- zircon-type VScO4 (No. 141): HSE06 hybrid DFT lowest optical phonon at the zone centre (negative if imaginary) 117.7 cm⁻¹
- Ru2Si (No. 225), 12 GPa: DFT (PBEsol) lowest optical phonon at the zone centre (negative if imaginary) 212.3 cm⁻¹
- FeNbV2 (No. 225): HSE06 hybrid DFT lowest optical phonon at the zone centre (negative if imaginary) 226.3 cm⁻¹
- HfSnPtSe6 (R3), at 3 GPa: r2SCAN+D3(BJ) lowest optical phonon at the zone centre (negative if imaginary) 21.35 cm⁻¹
- MoZrSe3Te (No. 156): r2SCAN+rVV10 lowest optical phonon at the zone centre (negative if imaginary) 19.56 cm⁻¹
- Li3NaO2 (No. 115): PET-MAD-S 1.6+D3(BJ) (machine-learned potential) lowest optical phonon at the zone centre (negative if imaginary) 137.5 cm⁻¹
- SnTi2O6 (No. 46): DFT (PBEsol) lowest optical phonon at the zone centre (negative if imaginary) -28.09 cm⁻¹, mean electronic relative permittivity 3.256, long-wavelength refractive index (mean over directions) 1.805
- InHgPTe (No. 160), in the unit cell of HgInPSe: PET-MAD-S 1.6 (machine-learned potential) lowest optical phonon at the zone centre (negative if imaginary) 13.05 cm⁻¹
- Sn4CO (P2/m): r2SCAN meta-GGA lowest optical phonon at the zone centre (negative if imaginary) -176.2 cm⁻¹
- Nb4CuGaC2 (P-6m2): SevenNet-0 (machine-learned potential) lowest optical phonon at the zone centre (negative if imaginary) 56.90 cm⁻¹
- NbHfAgO5 (No. 15): HISS lowest optical phonon at the zone centre (negative if imaginary) -45.35 cm⁻¹
- B6P2AsSb3 (No. 156): r2SCAN meta-GGA lowest optical phonon at the zone centre (negative if imaginary) 65.72 cm⁻¹
- NbTa2Ti3C6 (No. 164): DFT (PBEsol) lowest optical phonon at the zone centre (negative if imaginary) 81.92 cm⁻¹, resistivity from phonons at 300 K (in the basal plane) 15.89 μΩ cm, resistivity from phonons at 300 K (along c) 16.41 μΩ cm, electron-phonon coupling constant λ 0.491, electrons' mean free path at 300 K 6.689 nm
- CaCdCu4O6 (Pmm2), +3% biaxial strain in the (100) plane, other dimensions held: PET-OMAD-S (machine-learned potential) lowest optical phonon at the zone centre (negative if imaginary) 65.55 cm⁻¹
- In4Se3S (No. 160), 1.5 GPa: rVV10 lowest optical phonon at the zone centre (negative if imaginary) 25.11 cm⁻¹
- Li2CsSb (No. 38): SevenNet-0 (machine-learned potential) lowest optical phonon at the zone centre (negative if imaginary) 24.46 cm⁻¹